[MACE-MPA-0 (machine-learned potential)] AgPtCuAl5 (No. 63): highest zone-centre vibration of the computed cell = 325.9 cm⁻¹, energy of mixing from Ag2CuAl5 and Pt2CuAl5 in the Cmmm structure = 0.609 meV/atom
[rVV10] Ta3Sn (No. 123): density of states within about 0.4 eV of the Fermi level = 0.709 states/eV per atom
[AM05] Ag3Sb (No. 59): density of states within about 0.4 eV of the Fermi level = 0.242 states/eV per atom
[DFT (r2SCAN)] PtAuAg2 (No. 187): volume = 16.7 Å³/atom
[DFT (PBEsol)] TiPt2CuAl2 (P2/m), (110) surface, 7.5 Å film: surface energy = 1.33 J/m2
[r2SCAN+SOC] Hf3RhS6 (R-3), (11-20) surface, 12.1 Å film: work function = 5.04 eV
[DFT (r2SCAN)] TaWMo2 (Immm), (010) surface, 4.5 Å film: mean distance to the nearest neighbour = 2.627 Å, distance between the film's outermost nuclei = 2.370 Å, shortest distance between two atoms = 2.573 Å
[DFT-LDA] MgTiTa2O8 (C2), neutral Ta vacancy (8-fold site), 48-atom cell: net spin moment of the cell = 1.05 μB, largest spin moment on one atom = 0.274 μB
[DFT (r2SCAN)] FeCo2Al3 (101) (No. 123), 10.7 Å thick film: surface energy = 2.36 J/m2
[rev-vdW-DF2] Sr2Cu3Al6 (No. 189) (remark: doubtful): density of states within about 0.4 eV of the Fermi level = 0.424 states/eV per atom
[MS0] HfRhSi (001) (No. 62), 11.1 Å thick film: work function = 3.72 eV
[DFT (r2SCAN)] CaAu4P2 (No. 136): density = 11.10 g/cm³, mean distance to the nearest neighbour = 2.469 Å, lattice constant a = 8.022 Å, lattice constant c = 4.139 Å, mean distance from Au to its 9 nearest neighbours = 2.915 Å
[SevenNet-0 (machine-learned potential)] gadolinium digermanate (Gd2Ge2O7) (No. 12), (110)-oriented surface, 11.1 Å thick film: surface energy = 0.83 J/m2
[DFT (r2SCAN)] W2IrRh (110) (No. 123), 5.8 Å thick film: mean distance to the nearest neighbour = 2.684 Å, distance between the film's outermost nuclei = 3.757 Å, shortest distance between two atoms = 2.671 Å
[BLYP] Ni3Au3Te8 (No. 166), Ga_Au (4-fold site), on 1 of 6 sublattice sites: density of states within about 0.4 eV of the Fermi level = 0.632 states/eV per atom
[EAM (force field)] PtCuAl3 (No. 156) (remark: doubtful: it relaxed to a cell whose proportions differ from the given one's by over 8%): lowest optical phonon at the zone centre (negative if imaginary) = 61.62 cm⁻¹
[DFT (PBEsol)] Ir3Co (100) (No. 44), 6.7 Å thick film: net magnetic moment = 0.53 μB/atom
[SevenNet-0+D3(BJ) (machine-learned potential)] Cd2In2O5 (R3m), neutral Cd interstitial, 36-atom cell, from the pure elements: formation energy = 1.89 eV
[vdW-DF3-opt1] Ba2AuN2 (C2/c): calculated band gap = 0.00 eV
[DFT (PBEsol)] Cu2Si (No. 189), Cu_Si^{0} (site 1 of 2), 27 atoms/cell: density of states within about 0.4 eV of the Fermi level = 0.269 states/eV per atom
[PET-OMat-S (machine-learned potential)] MoFe2Al (No. 225) (remark: not the ground state): volume = 12.5 Å³/atom
[DFT (PBEsol)] MgHf2Ni9 (C2/m), Fe substituting for Ni (site 2 of 3), 1 in 27: substitution energy = 0.10 eV
[PET-OMAD-S (machine-learned potential)] CuPd5Au6In4 (Fmmm): transverse speed of sound in a polycrystal = 1.646 km/s, elastic Debye temperature = 217.6 K
[MACE-MPA-0 (machine-learned potential)] NiAg11Sn4 (No. 25), In_Sn (site 1 of 4), on 1 of 8 sublattice sites: substitution energy = -0.10 eV
[DFT (r2SCAN)] Ba4Mg4PbGe3 (I4mm): transverse speed of sound in a polycrystal = 2.196 km/s, elastic Debye temperature = 232.2 K
[PET-OMat-S (machine-learned potential)] cadmium carbodiimide (CdCN2) (No. 166), Ge_C, on 1 of 16 sublattice sites: substitution energy = 3.12 eV
[DFT (PBEsol)] ReCr2O6 (001) (No. 136), 9.0 Å thick film: net magnetic moment = 0.61 μB/atom
[DFT (r2SCAN)] ScCu2Si (No. 63), Sn_Si, on 1 of 8 sublattice sites: density of states within about 0.4 eV of the Fermi level = 0.410 states/eV per atom
[hybrid DFT (HSE06)] B5PAs3Sb (R3m), (11-20) surface, 5.1 Å film (remark: doubtful): work function = 5.56 eV
[DFT (r2SCAN)] NbV4W5 (110) (No. 123), 8.7 Å thick film: surface energy = 3.01 J/m2
[TPSS] Cs2InBr5 (I4mm): calculated band gap = 2.83 eV
[hybrid DFT (HSE06)] Ti5CN4 (110) (No. 139), 6.3 Å thick film: calculated band gap = 0.00 eV